Q: What does transition-state theory on r²SCAN+rVV10 (no better than guessing on published processes) give for the initial uptake of tetrakis(tert-butoxo)hafnium after the inhibitor bis(dimethylamino)dimethylsilane (100 Pa; a full layer wherever it stays) on bare copper(111) versus amorphous HfO2, OH coverage 6.7 nm⁻² (under 10 Pa of precursor) (remark: this method missed its lab check on sticking probabilities; first steps on ideal surfaces, not a film's selectivity; one patch of a glass that a learned potential made; the limits are for a further step that takes 1 s or no time; this approach missed its lab check on selectivity; uptake on HfO2 is rough)?
A: The lower limit of log10 of the uptake-rate ratio Cu(111)/HfO2 at 350 °C is 9.8 and the orders of magnitude by which uptake on Cu(111) is faster than on HfO2 at 350 °C, upper limit is 13.5.